First-principles data

DFT-PBEsol gives the (001) face of ordered K0.8Na0.2Cl [I4/m, tetragonal] (9.2-Å-thick slab) a computed energy gap of 4.98 eV.
SCAN gives Al5GaP2As3Sb [Cm, monoclinic] (remark: doubtful: it includes the strain energy of another functional's geometry) an excess enthalpy over a mechanical mixture of Cm Ga6P2As3Sb and Cm Al6P2As3Sb of 11.35 meV/atom.
DFT (LDA) gives the (100) surface of SrAg2AlSb [I4mm] (8.9 Å film) a WF of 3.76 eV.
DFT (LDA) predicts that a neutral Mo vacancy (site 1 of 2) in MoN [P63/mmc] (32-atom cell) has an average DOS within approximately ±0.4 eV of the Fermi level of 0.409 states/eV per atom.
DFT-PBEsol predicts that the (110) face of inverse Heusler Mn2RuSi (8.1-Å-thick slab) (remark: doubtful) has a magnetic moment per atom of 0.89 μB per atom.
LDA+U gives VCrO2Cl2 [Pmm2, orthorhombic] an average volume per atom of 15.6 Å3/atom.
DFT-PBE predicts that a neutral vacant barium site (next to 4 Al, 8 Ba and 3 Sb) in Ba2AlSb [Amm2, orthorhombic] (simulation box of 32 atoms) (remark: doubtful: the average over energy may be far from the value at the Fermi level itself, and can even change the other way) has an average DOS within approximately ±0.4 eV of the Fermi level of 0.699 states/eV per atom.
DFT (LDA) gives Fe2Cu4PtNi [Amm2, orthorhombic] a computed energy gap of 0.00 eV.
MACE-MPA-0+D3(BJ) (machine-learned potential) predicts that NaLiN2O6 [R-3, rhombohedral] has a polycrystalline transverse sound velocity of 2.998 km/s and a Debye temperature from elastic constants of 444.4 K.
PET-OMAD-S (machine-learned potential) predicts that Al3In3Ga2N8 [Cm, monoclinic] has a formation energy of -0.65 eV per atom.
rev-vdW-DF2 predicts that the (110) face of L10 CuNi [P4/mmm, tetragonal] (15.7-Å-thick slab) (remark: doubtful: it includes the strain energy of another functional's geometry) has a surface energy σ of 2.17 J m⁻².
DFT-PBEsol gives SrPd4Pt [Cmmm, orthorhombic] an average volume per atom of 18.1 Å3/atom.
DFT-PBEsol predicts that VNbO4 [Cmmm, orthorhombic] has a magnetic moment per atom of 0.30 μB per atom.
DFT-PBEsol gives the (001) face of Cu (10.7-Å-thick slab) an average nearest-neighbor distance of 2.503 Å, a film thickness (nucleus to nucleus) of 8.835 Å and a min. internuclear distance of 2.491 Å.
Vashishta (force field) gives the (001) face of low cristobalite (SiO2) (8.9-Å-thick slab) a surface energy σ of 0.32 J m⁻². Experiment gives SiO2 (phase not stated) a mean surface energy of 0.287 J/m².
DFT (LDA) gives the (11-20) face of TlInS2-II (7.7-Å-thick slab) a CBM depth below vacuum of 4.83 eV.